DFT results

| formula | symmetry | system | theory | result | experimental value |
|---|---|---|---|---|---|
| Dy₅SiS₅ | No. 8 | (10-1) surface | RPBE | adsorption energy of atomic nitrogen at the GGA-RPBE level -0.61 eV | - |
| Ru₂WMg | No. 225 | - | r2SCAN | shear modulus 127 GPa; Young modulus 326 GPa | - |
| Hf₃Si | No. 86 | (130) surface | r2SCAN | work function Φ 3.69 eV | - |
| AuSi | No. 62 | (100) surface | r²SCAN+rVV10 | work function Φ 4.98 eV | - |
| FeRh5Al4 | P4/mmm | - | r2SCAN | net spin moment 0.43 μB per atom | - |
| Nb₈Co₈BeSr₁₅O₄₈ | No. 1 | (100) surface, no spin | r²SCAN+U | surface energy γ 1.31 J m⁻² | - |
| Sn₈Pd₄₀NbY₇ | No. 139 | - | r2SCAN | K0 139 GPa | - |
| Gd2Si2O7 | P21/c | neutral Si vacancy | r2SCAN | total magnetic moment change ΔM upon vacancy formation 0.00 μB | - |
| AuYTe₂ | No. 113 | (001) surface, slab: large | RPBE | adsorption energy of atomic oxygen at the GGA-RPBE level 0.792 eV; RPBE Ead(OOH) 3.61 eV; RPBE ΔΔE_ads (O − OOH) -2.82 eV | - |
| Ba5Ti2N6 | P-1 | (001) surface | r2SCAN | valence band maximum below the vacuum level 1.35 eV | - |
| SnGa₄Sb₂Te | No. 82 | - | r2SCAN | E_f -0.21 eV/atom | - |
| InCuY | No. 189 | (11-21) surface | r2SCAN | surface energy γ 1.19 J m⁻² | - |
| koechlinite (MoBi₂O₆) | - | Sb on the Mo site (Sb_Mo) | the study of a defect (r²SCAN, against HSE06's band edges, with one trapped carrier's self-interaction removed) | defect formation energy E_f (EF at midgap, most favorable chemical potentials) 0.84 eV | - |
| α-cristobalite GeO2 | P41212 | - | r2SCAN | K0 20 GPa | GeO2 (rutile, P42/mnm): bulk modulus = 257.6 GPa (ultrasonics) |
| ordered Mg₀.₅Cd₀.₅SiSb₂ | No. 82 | - | r2SCAN | average volume per atom 30.2 Å³ per atom | - |
| In₂GeSe₄ | No. 12 | - | r²SCAN+rVV10 | K0 52 GPa | - |